| crystal | symmetry | case | theory | out-of-plane strain ε⊥ for the (001) orientation [%] |
|---|---|---|---|---|
| Ba₂RuTaO₆ | P4/mmm | biaxial ε∥ = +2%, (001) plane | GGA-PBE | -0.962 |